DFT results

According to PBEsol+DMFT, CoRu3Sc2 (R-3m, no. 166) has a maximum dynamically screened moment of a d shell in the paramagnetic state of 0.398 μ_B and a largest instantaneous d-electron local moment of 1.534 μ_B.